DFT results

Crystal  Space group  System  Method  Remark  Result
BaCaO2  I41/amd  -  r2SCAN  -  total magnetic moment per atom 0.00 μ_B/atom
tetragonal As1 Nd4 S3  I4/mmm, No. 139  -  r2SCAN+rVV10  4f moments left out  total magnetic moment per atom 0.00 μ_B/atom
monoclinic Mg1 O6 V2  C2/m, No. 12  Mo_V center  r2SCAN, against HSE06's band edges  -  donor energy level below the bottom of the conduction band 0.90 eV; energy separation between the deepest defect level and the nearest band edge 0.90 eV; defect PL peak position 2.87 eV; classical carrier capture barrier ΔEb 4.56 eV
rhombohedral Al1 Se1  R3m, No. 160  -  HSE06  -  total magnetic moment per atom 0.00 μ_B/atom
monoclinic La5 Mo2 O12  C2/m, No. 12  (001) facet  r2SCAN  may be polar  E_surf 1.13 J/m2
orthorhombic Fe1 Si1 Ta1  Pnma, No. 62  -  r2SCAN+rVV10  -  incompressibility 200 GPa
trigonal Hf3 N2 Sc1  P3̄m1, No. 164  -  r2SCAN  -  modulus of elasticity in shear 76 GPa; Young's modulus 197 GPa
trigonal As2 Br9 Cs3  P3̄m1, No. 164  -  r2SCANh  -  total magnetic moment per atom 0.00 μ_B/atom
monoclinic K₂AgF₄  -  -  r2SCAN  -  elongation of the Wulff polyhedron 1.06; Wulff shape flatness 1.1; Wulff area fraction of the main facet family 34 %; Wulff-averaged surface energy 0.26 J/m2; nanoparticle formation energy (size 5 nm) -2.256 eV per atom; degree of sphericity of the equilibrium crystal habit 0.868
tetragonal Ge2 Li2 Pt1  I4₁/amd, No. 141  -  r2SCAN  -  total magnetic moment per atom 0.00 μ_B/atom
monoclinic As16 Hg1 Mg15 P16 Sn16  C2, No. 5  -  HSEsol  -  atomic volume 25.7 Å3/atom
Ni2TiSi  Fm-3m  (110) surface  r2SCAN  on (110), next to Ti  energy barrier for H₂O dissociation from the molecularly adsorbed state (r²SCAN) 0.35 eV; r2SCAN saddle-point energy for H₂O dissociation -0.714 eV
triclinic Ga2 Mn4 Rh3  P1̄, No. 2  (001) facet  r2SCAN  -  E_surf 1.70 J/m2
hexagonal Li1 O2 Ta1  P6₃/mmc, No. 194  -  HSE06  -  total magnetic moment per atom 0.00 μ_B/atom
CuCdAlS3  Cm  -  r2SCAN+rVV10  -  modulus of elasticity in shear 27 GPa; Young's modulus 72 GPa
triclinic Cd3 Cr1 Hg8 Te12  P1, No. 1  -  r2SCAN+rVV10  -  theoretical E_gap 0.00 eV
Sr2CuO4  I4/mmm  -  r2SCAN+rVV10  with most of the surface rearranged  A({001})/A_total from the Wulff construction 33 %
monoclinic Ba8 O72 Te7 Ti1 W16  Cm, No. 8  -  r2SCAN  -  ρ_calc 6.59 g/cm3; E_hull (compound itself excluded from the hull) 7 meV atom⁻¹; E_coh 5.90 eV per atom
cubic As3 Y4  I4̄3d, No. 220  (211) facet  RPBE  -  ΔE_O (RPBE) -3.192 eV
orthorhombic Ag1 Hg1 Sr1  Pnma, No. 62  -  r2SCAN  -  incompressibility 42 GPa
tetragonal Co1 Sb4 Sn1 Ti10  I422, No. 97  -  r2SCAN  -  atomic volume 17.9 Å3/atom
tetragonal Pb1 S2  I4/mcm, No. 140  -  HSE06  -  theoretical lowest direct bandgap 1.34 eV
tetragonal Al1 Fe2 Mn1  I4/mmm, No. 139  (112) facet  RPBE  -  ΔE_O (RPBE) -0.64 eV; ΔE_N (RPBE) -0.71 eV; nitrogen adsorption energy minus oxygen adsorption energy calculated with the RPBE functional -0.069 eV
tetragonal Cd2 In1 Na1 Te4  I4̄2m, No. 121  -  DD-RSH-CAM with spin-orbit coupling  -  theoretical E_gap 1.97 eV